First-principles data

Calculations on Cd5ZnSeS3Te2 (Cm) (-2% biaxial strain in the (010) plane) with PET-OMAD-S (machine-learned potential) yield a lowest optical phonon frequency at Γ (imaginary shown as negative) of 28.28 1/cm.
Calculations on orthorhombic ReWSSe₃ (Pmn2₁) with SCAN yield an electronic density of states near the Fermi level (within about 0.4 eV) of 0.355 states/eV per atom.